DFT results

Crystal & Space group & System & Theory & Remark & Substitution energy [eV] \\
\hline
tetragonal Ba$_2$ZnAl$_7$ & P$\bar{4}$m2 & Y$_{\mathrm{Ba}}$ center, 1-in-8 replacement & HSE06 & doubtful: it includes the strain energy of another functional's geometry & 0.0 \\
monoclinic calcium orthovanadate & C2/m & Nb$_{\mathrm{V}}$ center, 1-in-8 replacement & PBEsol & - & -0.1 \\
monoclinic CaZnAl & C2/m & Mg$_{\mathrm{Zn}}$ center, 1-in-12 replacement & PET-OMAD-S (machine-learned potential) & - & 0.5 \\
monoclinic ScIn$_2$N$_3$ & Cc & Mg$_{\mathrm{In}}$ center (site 2 of 2), 1-in-12 replacement & PET-OMat-S (machine-learned potential) & - & -0.8 \\